{"formula": "chalcopyrite ZnSiAs2", "sg": "I-42d", "xc": "HISS", "calculated lowest direct band-gap energy E_dir [eV]": 2.027, "experiment": "smallest direct gap 2.12 eV (chalcopyrite, 300 K, A transition, pseudodirect material)"}
{"formula": "tetragonal Be2SSe", "sg": "P-4m2", "case": "uniaxially strained by +1.6% along [110]", "xc": "r²SCAN0", "calculated lowest direct band-gap energy E_dir [eV]": 4.546}
{"formula": "tetragonal AlAu6Ta", "sg": "P4/mmm", "xc": "r²SCAN+D3(BJ)", "E_form [eV per atom]": -0.01}
{"formula": "monoclinic Cd4SSe3", "sg": "Pm", "case": "-1.6% (001) biaxial strain", "xc": "PET-OMat-S (machine-learned potential)", "strain energy per atom [meV atom⁻¹]": 3.087, "average in-plane stress (σxx + σyy)/2 (tensile > 0) [GPa]": -1.081}